DFT results

| Formula | Functional | Remark | Result |
|---|---|---|---|
| a single Au adatom at an A step (with a square microfacet) of Pd(111) | transition-state theory on r2SCAN+rVV10 with PBEsol's prefactor | this method missed its lab check on barriers; the slab's magnetism may be an artefact; the prefactor is assumed, and may be tenfold off | push-out rate per path for descending the step at 25 °C 7200 s⁻¹; push-out rate per path for descending the step at 100 °C 330000 s⁻¹; push-out rate per path for descending the step at 250 °C 2.5e+07 s⁻¹; push-out rate per path for descending the step at 400 °C 2.8e+08 s⁻¹ |
| isolated Zr adatom at the B-type step (triangular microfacet) on Cu(111) | transition-state theory on r2SCAN+rVV10 | this method missed its lab check on barriers; the adatom is metastable, as it's lower once it enters or rearranges the surface; the prefactor is assumed, and may be tenfold off | push-out rate per path for descending the step at 25 °C 7.9e+10 s⁻¹ |
| single Cr adatom at a close-packed step of Au(100) | transition-state theory on RPBE with r2SCAN+rVV10's prefactor | the same calculation in r2SCAN+rVV10 missed its lab check on barriers; the prefactor is assumed, and may be tenfold off | push-out rate per path for descending the step at 25 °C 3.5e+09 s⁻¹; push-out rate per path for descending the step at 100 °C 1.5e+10 s⁻¹; push-out rate per path for descending the step at 250 °C 7.3e+10 s⁻¹; push-out rate per path for descending the step at 400 °C 1.8e+11 s⁻¹ |
| single Hf adatom at a close-packed step of Mo(110) | transition-state theory on PBEsol with r2SCAN+rVV10's prefactor | the same calculation in r2SCAN+rVV10 missed its lab check on barriers; the prefactor is assumed, and may be tenfold off | push-out rate per path for descending the step at 25 °C 0.00038 s⁻¹; push-out rate per path for descending the step at 100 °C 0.49 s⁻¹; push-out rate per path for descending the step at 250 °C 1800 s⁻¹; push-out rate per path for descending the step at 400 °C 170000 s⁻¹ |
| isolated Hf adatom at the B-type step (triangular microfacet) on Pt(111) | transition-state theory on RPBE with PBEsol's prefactor | the same calculation in r2SCAN+rVV10 missed its lab check on barriers; a lower route may have been missed; the adatom is metastable, as it's lower once it enters or rearranges the surface; the program warned about an electronic state; the prefactor is assumed, and may be tenfold off; only a scale, as the barrier is under 3 kT | push-out rate per path for descending the step at 25 °C 2.2e+11 s⁻¹; push-out rate per path for descending the step at 100 °C 3.4e+11 s⁻¹; push-out rate per path for descending the step at 250 °C 5.9e+11 s⁻¹; push-out rate per path for descending the step at 400 °C 7.9e+11 s⁻¹ |
| a single Zr adatom at a B step (with a triangular microfacet) of Rh(111) | transition-state theory on PBEsol | the same calculation in r2SCAN+rVV10 missed its lab check on barriers; the prefactor is assumed, and may be tenfold off | push-out rate per path for descending the step at 25 °C 6.8e+06 s⁻¹; push-out rate per path for descending the step at 100 °C 8.7e+07 s⁻¹; push-out rate per path for descending the step at 250 °C 1.6e+09 s⁻¹; push-out rate per path for descending the step at 400 °C 8e+09 s⁻¹ |